Calculated properties

With r²SCAN, we obtain for the Zr_Hf–H_i pair in monoclinic HfO2 (charge +1, atom: Hf with 7 O at 2.07 to 2.18 Å and 1 H at 2.35 Å, 2.4 Å from the defect) a Bader charge of Hf (ground state) of 2.64 e and a change in the Bader charge of Hf (from the perfect crystal) of -0.01 e.
With r²SCAN on r²SCAN+rVV10 geometries, we obtain for a Hf atom (in CH3Cl2HfO; bonded to O and 2 Cl, and to 2 O of the surface) of the adsorbed product of the step O-HfCl3* + MeOH → O-HfCl2(OMe)* + HCl (earlier: HfCl4 binds at O-H and loses Cl as HCl) on OH-terminated α-cristobalite SiO2(101) bearing 4.9 single Si–OH groups per square nanometer (adsorbate coverage of 0.61 per nm²) (remark: the product may have lower forms) a Bader charge of Hf (ground state) of 2.51 e, a Bader charge of Hf (with the core hole, counting its charge) of 2.60 e and an adsorbate's gain of Bader electrons with the core hole (which overstates the charge transfer) of 0.28.